Gd$_{3}$La$_{5}$O$_{12}$ (P1) by DFT (r2SCAN) => electron density of states mass 0.55 m_e, effective density of conduction states at 300 K 1e+19 per cm³, distance to the next conduction band of its spin 0.28 eV, distance to the conduction bottom of the other spin 0.03 eV, hole mass 7.6 m_e, hole density of states mass 6.0 m_e